First-principles data

According to rev-vdW-DF2, atomic H adsorbed on Rh(111) precovered with 7.9 NH per nm² (1.01 nm² cell) has a shortest bond from adsorbate H to surface Rh of 1.82 Å.